Computed values

r2SCAN+rVV10//rev-vdW-DF2 predicts that the reaction Ru(Me-amd)2(CO)2* + O* → Ru(Me-amd)(CO)2* + CH3NC(CH3)(O)NCH3* on Ru(10-15) precovered with 5.9 O per nm² (1.69 nm² cell, Me-amd: N,N'-dimethylacetamidinate) (remark: the same calculation in rev-vdW-DF2 missed its lab check on clean surfaces' barriers; the layer rearranges into a higher form than its reference, and a lower one may exist; the search may have missed a lower arrangement of the layer; the path's real top is probably higher; only an estimate, as no saddle converged; it binds differently on the clean surface; the clean surface's cell may differ in width; the clean surface's value is doubtful) has a TS energy shift, covered minus clean surface, gas-referenced of 1.18 eV. RPBE//rev-vdW-DF2 predicts that the reaction SiH(CH₃)₃* → Si(CH₃)₃* + H* on Ir(111) precovered with 1.9 hfac per nm² (1.61 nm² cell, hfac: hexafluoroacetylacetonate) (remark: the clean surface's value is doubtful; the clean surface's cell may differ in width) has a TS energy shift, covered minus clean surface, gas-referenced of 1.45 eV. RPBE//rev-vdW-DF2 predicts that the reaction MoO2(acac)2* → MoO(acac)2* + O* on Mo(110) precovered with 9.1 O per nm² (1.75 nm² cell, acac: acetylacetonate) (remark: the saddle is mainly another motion than the bond's breaking; it binds differently on the clean surface) has a TS energy shift, covered minus clean surface, gas-referenced of 1.59 eV. optB88-vdW//rev-vdW-DF2 gives the transfer of one hydrogen atom from CH₃OH* to the surface, leaving CH₃O*, on Rh(211) initially covered with 1.7 EtCp groups/nm² (A = 1.78 nm²) (remark: the same calculation in rev-vdW-DF2 missed its lab check on clean surfaces' barriers; the clean surface's cell may differ in width) a TS energy shift, covered minus clean surface, gas-referenced of 0.09 eV. rev-vdW-DF2 gives the reaction RuO₄* → RuO₃* + O* on Ru/Si-terminated CsCl-type RuSi(110) precovered with 12.3 O per nm² (A = 0.97 nm²) (remark: this method missed its lab check on clean surfaces' barriers; the layer has a lower arrangement that the search missed; the barrier may be too high, as the path starts above the reactants' lowest state; the surface itself rearranges; the layer rearranges into a higher form than its reference, and a lower one may exist; the search may have missed a lower arrangement of the layer; may include a further rebuilding of the surface; an earlier saddle may be higher) a TS energy shift, covered minus clean surface, gas-referenced of 0.31 eV.